{"compound": "LaPdPt2Al2", "space_group": "P-3m1", "method": "r²SCAN", "Al quadrupolar coupling constant CQ (absolute value) [MHz]": 7.99, "position of the highest-frequency peak in the aluminum NQR spectrum [MHz]": 2.40}
{"compound": "LiPb2BiSe4", "space_group": "P2/m", "method": "r²SCAN+rVV10", "Bi quadrupolar coupling constant CQ (absolute value) [MHz]": 165, "position of the highest-frequency peak in the bismuth NQR spectrum [MHz]": 27.4}